Calculated properties

- ThZr₂O₆ (C2/m, No. 12), (10-1) facet, against: GaN: band alignment (HSE06, as a correction to r²SCAN) HSE06 conduction band offset relative to GaN 1.68 eV, valence-band discontinuity ΔEv seen by holes from GaN (HSE06 hybrid functional) 1.29 eV, HSE06 barrier min(Φe, Φh) for injection from GaN at the most stable surface 1.29 eV
- Mg₃WO₆ (R3, No. 146), (11-20) facet, against: GaN: band alignment (HSE06, as a correction to r²SCAN) (remark: a learned potential puts a cut that couldn't be used 0.52 J/m² lower) HSE06 conduction band offset relative to GaN -0.47 eV, valence-band discontinuity ΔEv seen by holes from GaN (HSE06 hybrid functional) 2.21 eV, HSE06 barrier min(Φe, Φh) for injection from GaN at the most stable surface -0.47 eV